Simulation summary

1. Na2HfI6 in R-3, sheet, 3 layers: rev-vdW-DF2 E_vac − E_VBM 6.57 eV
2. Cd2Zn4STeSe4 in Cm: GW (G0W0 from r²SCAN) theoretical VBM–CBM gap 1.79 eV
3. pentavanadium octasulfide in C2/m, vanadium-site lithium (site 1 of 3), substitution level 1/10: r²SCAN+rVV10 net magnetic moment of the simulation cell (spin only) 14 Bohr magnetons, maximum local spin moment 1.907 Bohr magnetons
4. Ta₂W, (110)-oriented slab, t_film ≈ 9 Å, surface ∥ parent {611}_cubic, outermost W → Mo: HSE theoretical VBM–CBM gap 0.00 eV
5. MgCdSSe in Pm, (010) face, 10.4 Å thick layer: mBEEF theoretical minimum direct band gap 2.835 eV
6. La3IrNi2Zn3 in P-62m, (10-10) surface, 18.5 Å film: r²SCAN surface energy per unit area 1.13 J/m²
7. Ru₄Ir in R3̄m, (101̄1) face, 6.9 Å thick layer: HSE density of electronic states g(E) within roughly 0.2 eV on either side of the Fermi level 0.951 states/eV per atom
8. HfNbMn₂ in P4/mmm: r²SCAN density of electronic states g(E) within roughly 0.2 eV on either side of the Fermi level 0.607 states/eV per atom, mean magnitude of the group velocity on the Fermi surface 4.531 10⁵ m/s, spin polarization near the Fermi level -51.31 %, maximum local spin moment 0.569 Bohr magnetons
9. silver tetrachloroaurate in C2/c, isolated sheet, 2 ML: optB88-vdW electron effective mass 1.68 m₀
10. Ni₄ZnAl₃ in P4/mmm, (110) face, 4.0 Å thick layer: GGA-PBEsol workfunction 4.71 eV
11. Ag₁₂Ga₃Sn in P4/mmm, neutral antisite silver on the gallium sublattice (site 1 of 2), 32-site supercell, all Δμ = 0 relative to the elemental phases: GGA-PBEsol (remark: doubtful) defect formation enthalpy ΔH_f -0.01 eV
12. YbHg₂ in P6/mmm: GGA-PBEsol incompressibility 58 GPa